According to PBEsol, Zn on the Ca site in monocalcium aluminate (CaAl₂O₄) (P2₁/m, monoclinic) (1/4 substitution) has a ΔE_sub of 4.54 eV.

According to HSE06, In₅Hf₂Lu (Cmmm, orthorhombic) has a N(E) within ~0.4 eV of EF of 0.494 states/eV per atom and an excess enthalpy over a mechanical mixture of Cmmm Lu₃In₅ and Cmmm Hf₃In₅ of 70.02 meV atom⁻¹.

According to r2SCAN, the (010) TiRb₂Br₄I₂ surface (C2/m, monoclinic) (film thickness 11.2 Å) has an electron affinity of 4.82 eV.

According to HSE06, Mg on the Ti site in D022 titanium trialuminide (I4/mmm, tetragonal) (20% Mg substitution) has a N(E) within ~0.4 eV of EF of 0.291 states/eV per atom.

At the EAM (force field) level, Cu₄Ni₄Pd (I4/mmm, tetragonal) shows a bulk modulus B0 of 130 GPa.

According to r2SCAN, a neutral Ta vacancy in TaWRu6 (P4/mmm) (32-atom cell) has a N(E) within ~0.4 eV of EF of 1.090 states/eV per atom.

According to PBEsol, the (100) RbClF surface (I4/mmm, tetragonal) (film thickness 7.9 Å) has a specific surface energy of 0.32 J/m².

According to WC, ordered Cs₀.₇₅Rb₀.₂₅ScS₂ (R3m, rhombohedral) has a conduction-band effective mass of 0.63 m_e.

According to vdW-DF-cx, a neutral Cl self-interstitial in beta-technetium trichloride (supercell size: 32 atoms, chemical potential limit: Cl-rich) (remark: doubtful: it includes the strain energy of another functional's geometry) has a defect formation enthalpy ΔHf of 1.34 eV.

According to r2SCAN, Rh₅Sr₈ (Pm3̄m, cubic) has a N(E) within ~0.4 eV of EF of 0.626 states/eV per atom.

According to r2SCAN+SOC, Ti on the Sc site (next to 1 Co, 4 Rh, 6 Sc and 3 Zn) in ZnCoRh₂Sc₄ (R3̄m, rhombohedral) (1/16 substitution) has a N(E) within ~0.4 eV of EF of 0.511 states/eV per atom.

According to r2SCAN+rVV10, Fe on the Ir site (5-fold site) in Ir₅Ge₇ (I4mm, tetragonal) (1/15 substitution) has a N(E) within ~0.4 eV of EF of 0.399 states/eV per atom.

According to LDA, the (101) AuMgBa surface (P4/nmm, tetragonal) (film thickness 11.9 Å) (remark: doubtful: it includes the strain energy of another functional's geometry) has a specific surface energy of 0.72 J/m².

At the PBEsol level, the (110) Cs₃H₂F surface (I4/mmm, tetragonal) (film thickness 9.2 Å) shows an ionization energy of 3.01 eV.

According to optB88-vdW, a (101̄0)-cut slab of Ga₃Co₂RhZr₃ (ca. 12 Å thick, in the ordered crystal's own setting, outermost Co sites occupied by Ni) has a N(E) within ~0.2 eV of EF of 0.776 states/eV per atom.

At the PET-OMat-S (machine-learned potential) level, the (110) CoLaSrH₆ surface (F4̄3m, cubic) (film thickness 5.1 Å) shows a specific surface energy of 0.55 J/m².

At the PBEsol level, the (110) surface of Fe5Pt2Pd2Ni (P4mm) (7.5 Å film) shows a N(E) within ~0.2 eV of EF of 1.001 states/eV per atom, a spin polarization near the Fermi level of -61.28 % and a largest on-site spin moment of 3.171 Bohr magnetons.

At the EAM (force field) level, Al₃Cu₃Ni (R3m, rhombohedral) (remark: doubtful: it relaxed to a cell whose proportions differ from the given one's by over 8%) shows a volume of 13.9 Å³ per atom.

According to HSE06, the (100) ordered Cd₀.₄Zn₀.₆S₀.₈Se₀.₂ surface (Imm2, orthorhombic) (film thickness 7.9 Å) has a mean nearest-neighbour distance of 2.358 Å, a slab thickness d between the centres of the outermost atoms of 6.509 Å and a shortest nearest-neighbor distance of 2.292 Å.

At the PBEsol+DMFT level, neutral antisite Cu on the Cr sublattice in CrInCuS₄ (Imma, orthorhombic) (28-atom supercell) shows a maximum dynamically screened moment of a d shell in the paramagnetic state of 2.967 Bohr magnetons and an instantaneous d-shell moment (maximum over sites) of 3.228 Bohr magnetons.

According to PET-OMat-S (machine-learned potential), Cu₈Ti (I4/mmm, tetragonal) has a G_VRH of 39.42 GPa, a Young's modulus (Voigt–Reuss–Hill average) of 108.0 GPa, an elastic constant C11 of 199.8 GPa, an elastic constant C12 of 80.22 GPa, an elastic constant C13 of 132.3 GPa and an elastic constant C33 of 163.2 GPa.

At the HSE06 level, the (100) AgCs₃F₄ surface (Immm, orthorhombic) (film thickness 6.0 Å) shows a calculated energy band gap of 2.64 eV.

At the EAM (force field) level, ZrTi4Pt (Cmmm) (remark: doubtful: it relaxed to a cell whose proportions differ from the given one's by over 8%) shows a G_VRH of 31.38 GPa, a Young's modulus (Voigt–Reuss–Hill average) of 86.87 GPa, a highest Gamma-point phonon wavenumber of the calculated cell of 277.1 1/cm, an excess enthalpy over a mechanical mixture of Cmmm Ti₅Pt and Cmmm Zr₅Pt of -62.37 meV atom⁻¹, a polycrystalline Poisson's ratio ν (Hill average) of 0.384 and a longitudinal wave velocity of the polycrystalline aggregate of 4.797 km s⁻¹.

At the r2SCAN level, neutral antisite Sn on the In sublattice in SnInPt₂Ba (P1̄, triclinic) (30-atom supercell) shows a N(E) within ~0.4 eV of EF of 0.508 states/eV per atom.

At the HSE06 level, AlCu₆Co (R3̄m, rhombohedral) (remark: doubtful: it includes the strain energy of another functional's geometry) shows a formation energy per atom of -0.05 eV/atom.

At the r2SCAN+rVV10 level, Ag₈Pd (I4/mmm, tetragonal) shows a N(E) within ~0.4 eV of EF of 0.215 states/eV per atom.

At the rVV10 level, a 2D sheet of Sn₃TiS₂Se₆ (Cm, monoclinic) (2L) shows a calculated energy band gap of 0.00 eV.

According to LDA, a 2D sheet of O3-nickel dioxide (layer number N = 1) has an electron affinity of 7.06 eV.

According to r2SCAN-L, the (001) NiMoB₂ surface (Pnma, orthorhombic) (film thickness 13.4 Å) has a N(E) within ~0.2 eV of EF of 0.322 states/eV per atom.

At the HSE06 level, the (001) In₂Nb₅ surface (C2/m, monoclinic) (film thickness 14.7 Å) shows a N(E) within ~0.2 eV of EF of 0.697 states/eV per atom.

According to rVV10, a 2D sheet of ZrSSe (Pmn2₁, orthorhombic) (3L) has a hole effective mass (harmonic mean over directions) of 0.226 m_e.

According to r2SCAN, Al substituting for Ge (site 2 of 2) in Ge2Bi2Te5 (R3m) (1 in 8) has a net magnetic moment of the simulation cell (spin only) of 0.967 Bohr magnetons and a largest on-site spin moment of 0.166 Bohr magnetons.